## amorphous InGaZnO4, Zn atom (bonded to 4 O at 1.92 to 2.11 Å), defect-free, melt-quenched sample 1
LAK on r2SCAN geometries results
remark: such values missed their lab check; a learned potential made the glass
C_Q (e²qQ/h) of ⁶⁷Zn: 17.1 MHz